First-principles data

According to r2SCAN+rVV10, CaMgSn$_{2}$Se$_{4}$ (P2/m) has a mean Bader charge on calcium atoms of 1.47 e, a mean Bader charge on magnesium atoms of 1.67 e, a mean Bader charge on tin atoms of 0.97 e and a mean Bader charge on selenium atoms of -1.27 e. According to r2SCAN+rVV10, LiGeF$_{3}$ (R$\bar{3}$) has a calculated direct band gap of 4.68 eV.